| formula | system | theory | remark | energy barrier from the adsorbed reactants to the transition state [eV] | transition-state energy minus the sum of the isolated reactant energies [eV] | reverse barrier height [eV] |
|---|---|---|---|---|---|---|
| Si(110):H (1 H per top Si) | etch step (*Si)(*SiH)2Si(OH) + H2O(g) → (*Si)(*SiH)Si(OH)2 + *SiH2 (H2O breaking the Si-Si chain bond), 1.25 nm² cell | RPBE//r²SCAN+rVV10 | r2SCAN+rVV10 missed its lab check on barriers | 2.30 | 2.19 | 1.24 |